{"compound": "RP-structured Ca5Sn4O13", "system": "at zero stress", "method": "HSE06 on r²SCAN+rVV10 geometries", "remark": "not checked against measurements", "energy relative to 4 perovskite CaSnO3 + 1 rock-salt CaO [meV per formula unit]": 62.3}